Simulation summary

In experiments on Pd (Fm-3m), the density is 12.02 g/cm³ (cubic, 293 K). When Pd (Fm-3m) is calculated with DFT-PBEsol, the density is 12.15 g/cm³, the energy above competing phases is 0 meV/atom and the states at Fermi level is 2.43 per eV per atom.

When La2Pd4Cu3 (Cmce, no. 64) is calculated with DFT-r2SCAN, the density is 9.19 g/cm³, the energy above competing phases is 59 meV/atom, the cohesive energy is 4.53 eV/atom and the states at Fermi level is 0.38 per eV per atom.

When SrAu3Al3 (Pmmn, no. 59) is calculated with DFT-r2SCAN, the density is 9.16 g/cm³, the energy above competing phases is 16 meV/atom, the cohesive energy is 3.89 eV/atom and the states at Fermi level is 0.28 per eV per atom.

When Al2GeSe (I-42d, no. 122) is calculated with DFT-r2SCAN, the density is 3.61 g/cm³, the energy above competing phases is 13 meV/atom and the cohesive energy is 3.84 eV/atom.

When Ca2InN (orthorhombic) is measured, the density is 3.915 g/cm³ (single crystal, 160 K, X-ray density from lattice parameters). When Ca2InN (Cmcm, no. 63) is calculated with DFT-PBEsol, the density is 4.07 g/cm³, the energy above competing phases is -17 meV/atom and the states at Fermi level is 0.31 per eV per atom.

We ran r2SCAN+U on Pr2MnZrO6 (P21/c, no. 14) and found that its density is 6.40 g/cm³ and its energy above competing phases is -2 meV/atom.

When Hf3ZrN2 (Pm) is calculated with DFT-r2SCAN, the density is 11.69 g/cm³, the energy above competing phases is 5 meV/atom, the cohesive energy is 7.13 eV/atom and the states at Fermi level is 0.40 per eV per atom.

When CrVO4-type titanium(III) phosphate is calculated with DFT-r2SCAN, the density is 3.55 g/cm³, the energy above competing phases is 19 meV/atom and the cohesive energy is 6.02 eV/atom.

We ran DFT-r2SCAN on MgRhSn2 (Cmcm, no. 63) and found that its density is 7.44 g/cm³, its cohesive energy is 3.82 eV/atom and its states at Fermi level is 0.316 per eV per atom.

We ran DFT-r2SCAN on V2Mn3Al (P-3m1, no. 164) and found that its density is 6.00 g/cm³, its energy above competing phases is -20 meV/atom, its cohesive energy is 4.10 eV/atom and its states at Fermi level is 0.34 per eV per atom.

When NbVW2 (Immm) is calculated with DFT-r2SCAN, the density is 13.54 g/cm³, the energy above competing phases is 46 meV/atom, the cohesive energy is 6.79 eV/atom and the states at Fermi level is 0.79 per eV per atom.

When Na4NiO4 (P-1) is calculated with r2SCAN+U, the density is 2.95 g/cm³ and the energy above competing phases is 52 meV/atom.

When LiSrCu (Pnma, no. 62) is calculated with DFT-r2SCAN, the density is 3.50 g/cm³, the energy above competing phases is 78 meV/atom, the cohesive energy is 2.39 eV/atom and the states at Fermi level is 0.40 per eV per atom.

When ScRuZn2 (Fm-3m, no. 225) is calculated with DFT-r2SCAN, the density is 7.60 g/cm³, the energy above competing phases is 165 meV/atom, the cohesive energy is 3.58 eV/atom and the states at Fermi level is 1.04 per eV per atom.

In experiments on CaFe2O4 (Pnma), the density is 4.68 g/cm³. We ran DFT-r2SCAN on calcium ferrite (Pnma, no. 62) and found that its density is 4.84 g/cm³, its energy above competing phases is 19 meV/atom and its cohesive energy is 5.39 eV/atom.

When Ca4Se3 (R-3m, no. 166) is calculated with rev-vdW-DF2, the density is 3.32 g/cm³, the energy above competing phases is 48 meV/atom and the states at Fermi level is 0.18 per eV per atom.

When D022 NbNi3 is calculated with DFT-r2SCAN, the density is 9.26 g/cm³, the energy above competing phases is 7 meV/atom, the cohesive energy is 5.37 eV/atom and the states at Fermi level is 0.38 per eV per atom.

We ran r2SCAN+rVV10 on Sc3Te2S2 (C2/m) and found that its density is 4.59 g/cm³, its energy above competing phases is 47 meV/atom, its cohesive energy is 5.22 eV/atom and its states at Fermi level is 0.29 per eV per atom.

When La6TbSe8 (Fm-3m, no. 225) is calculated with r2SCAN+rVV10, the density is 6.09 g/cm³, the energy above competing phases is 12 meV/atom and the states at Fermi level is 0.45 per eV per atom.

We ran r2SCAN+rVV10 on Sc2SbS (R-3m, no. 166) and found that its density is 4.80 g/cm³, its energy above competing phases is 69 meV/atom, its cohesive energy is 5.16 eV/atom and its states at Fermi level is 0.46 per eV per atom.

When Cu2B2SeS3 (C2, no. 5) is calculated with DFT-r2SCAN, the density is 4.57 g/cm³, the energy above competing phases is 21 meV/atom and the cohesive energy is 4.32 eV/atom.

We ran DFT-r2SCAN on Ta3W2Os (P-3m1, no. 164) and found that its density is 18.50 g/cm³, its energy above competing phases is 4 meV/atom, its cohesive energy is 8.23 eV/atom and its states at Fermi level is 0.38 per eV per atom.

When Ba2SrMoO6 (P21/c, no. 14) is calculated with DFT-r2SCAN, the density is 5.83 g/cm³, the energy above competing phases is -16 meV/atom and the cohesive energy is 5.72 eV/atom.

When La2Rh4Zn3 (R-3m, no. 166) is calculated with DFT-r2SCAN, the density is 9.02 g/cm³, the energy above competing phases is 225 meV/atom, the cohesive energy is 4.23 eV/atom and the states at Fermi level is 0.75 per eV per atom.

We ran r2SCAN+rVV10 on YInSe3 (Pnma) and found that its density is 6.13 g/cm³, its energy above competing phases is 75 meV/atom and its cohesive energy is 4.37 eV/atom.

We ran DFT-r2SCAN on NaHg2In2 (I4/mmm, no. 139) and found that its density is 8.03 g/cm³, its energy above competing phases is 46 meV/atom and its states at Fermi level is 0.43 per eV per atom.

We ran DFT-PBEsol on Ni3Ga7 (Im-3m, no. 229) and found that its density is 7.61 g/cm³, its energy above competing phases is -16 meV/atom and its states at Fermi level is 0.22 per eV per atom.

When NaBa2O (Cmme, no. 67) is calculated with rev-vdW-DF2, the density is 3.05 g/cm³, the energy above competing phases is -10 meV/atom and the states at Fermi level is 0.51 per eV per atom.

When SnV4O12 (C2) is calculated with DFT-r2SCAN, the density is 3.41 g/cm³, the energy above competing phases is 38 meV/atom and the cohesive energy is 5.63 eV/atom.

When In2MoO6 (P42/mnm, no. 136) is calculated with r2SCAN+U, the density is 6.32 g/cm³ and the energy above competing phases is 71 meV/atom.

We ran DFT-r2SCAN on La2PbSi2 (Cmmm, no. 65) and found that its density is 6.85 g/cm³, its energy above competing phases is -18 meV/atom, its cohesive energy is 4.78 eV/atom and its states at Fermi level is 0.49 per eV per atom.

As measured, Tl2PtCl6 (Fm-3m) has a density of 5.76 g/cm³ (290 K). When thallium hexachloroplatinate (Fm-3m, no. 225) is calculated with r2SCAN+rVV10, the density is 5.95 g/cm³, the energy above competing phases is -127 meV/atom and the cohesive energy is 3.09 eV/atom.